DFT results

Sr₃AsIBr₂ (#123) | LDA (remark: doubtful) | relative permittivity ε_r (electronic contribution, averaged over directions) 5.305 | orientationally averaged refractive index in the long-wavelength limit 2.303
Ba₂NiPdO₆ (#156) | PBEsol+U | relative permittivity ε_r (electronic contribution, averaged over directions) 6.029 | orientationally averaged refractive index in the long-wavelength limit 2.455
RbLi₂BiBr₃Cl₃ (#1) | GGA-PBEsol | relative permittivity ε_r (electronic contribution, averaged over directions) 3.170 | orientationally averaged refractive index in the long-wavelength limit 1.780
Zn₂SnSiO₆ (#146) | LDA+U | relative permittivity ε_r (electronic contribution, averaged over directions) 4.289 | orientationally averaged refractive index in the long-wavelength limit 2.071 | birefringence Δn (n_e − n_o) -0.021
pyrochlore In₂Ge₂O₇ | HLE16 | relative permittivity ε_r (electronic contribution, averaged over directions) 3.998 | orientationally averaged refractive index in the long-wavelength limit 1.999 | birefringence Δn (n_e − n_o) 0.000
FrAg3S2 (C2/m) | GGA-PBEsol | relative permittivity ε_r (electronic contribution, averaged over directions) 4.936 | orientationally averaged refractive index in the long-wavelength limit 2.222
BeZn2SSe2 (Imm2) | r²SCAN | relative permittivity ε_r (electronic contribution, averaged over directions) 5.850 | orientationally averaged refractive index in the long-wavelength limit 2.419
Cs₂TlInTe₂ (#6), m/n superlattice, m = 1, n = 1 | GGA-PBEsol | relative permittivity ε_r (electronic contribution, averaged over directions) 7.436 | orientationally averaged refractive index in the long-wavelength limit 2.727
MgHfSiO₅ (#9), under 8 GPa | SOGGA | relative permittivity ε_r (electronic contribution, averaged over directions) 3.441 | orientationally averaged refractive index in the long-wavelength limit 1.855
BiTeF (#186), biaxially strained by +2% in the (0001) plane | LDA (remark: doubtful) | relative permittivity ε_r (electronic contribution, averaged over directions) 9.578 | orientationally averaged refractive index in the long-wavelength limit 3.095
InAl₃P₂As₂ (#160), biaxially strained by +1% in the (0001) plane | r²SCAN+D3(BJ)-ATM | relative permittivity ε_r (electronic contribution, averaged over directions) 8.362 | orientationally averaged refractive index in the long-wavelength limit 2.892 | birefringence Δn (n_e − n_o) 0.001
MgZn₃Se₂Te₂ (#38) | GGA-PBEsol (remark: doubtful) | relative permittivity ε_r (electronic contribution, averaged over directions) 7.576 | orientationally averaged refractive index in the long-wavelength limit 2.752
ZnGa₂S₂Te₂ (#1) | r²SCAN+D3(BJ)-ATM | relative permittivity ε_r (electronic contribution, averaged over directions) 7.314 | orientationally averaged refractive index in the long-wavelength limit 2.704
2H-BaNiO₃, biaxially strained by +1.5% in the (10-10) plane | r²SCAN | relative permittivity ε_r (electronic contribution, averaged over directions) 5.552 | orientationally averaged refractive index in the long-wavelength limit 2.356
K₂GaH₅ (#123) | BLYP | relative permittivity ε_r (electronic contribution, averaged over directions) 3.360 | orientationally averaged refractive index in the long-wavelength limit 1.833
Y2Sc2GaN5 (Immm) | GGA-PBEsol (remark: doubtful) | relative permittivity ε_r (electronic contribution, averaged over directions) 11.15 | orientationally averaged refractive index in the long-wavelength limit 3.339